PBEsol predicts that lattice diffusion of La in Rh (remark: the same calculation in r2SCAN missed its lab check) has an Em of the substitutional La–Rh vacancy pair of 2.16 eV.